DFT results

Crystal	Symmetry	System	Method	C-site substitutional solution enthalpy of Ga [eV]	Solution energy of Ga on the C site at saturation [eV]	Change in supercell volume on replacing one carbon atom with gallium [Å³]
VTi5C4	C2/m	Ga at infinite dilution	DFT (r2SCAN)	1.53	2.70	11.7